Calculated properties

## Mg2STe4Zn3 (R3m)
MACE-MPA-0+D3(BJ) (machine-learned potential) results
elastic stiffness coefficient c44: 14.81 GPa
ν_VRH: 0.342
polycrystalline P-wave velocity: 3.979 km/s
transverse wave speed cT in a polycrystalline solid: 1.950 km/s
elastic-constant Debye temperature TD: 214.0 K

## Hf4Si3Ge (Pmm2)
DFT-PBEsol results
remark: without LO-TO splitting
maximum zone-center phonon frequency (no LO-TO splitting): 361 cm^-1